ScTaZn4 [P63mc] by hybrid DFT (HSE06) => theoretical electronic band gap 0.00 eV
MgLuCu2 intermetallic [Fm-3m] by HISS => theoretical electronic band gap 0.00 eV
rock-salt YN [Fm-3m] by GW (G₀W₀@HSE06) => theoretical electronic band gap 1.15 eV; vs experiment: band gap = 1.5 eV
Ge2TiSe2Te2 [C2/m] by rev-vdW-DF2 (remark: doubtful: the cell's symmetry or starting geometry may have kept it from a lower structure) => theoretical electronic band gap 0.00 eV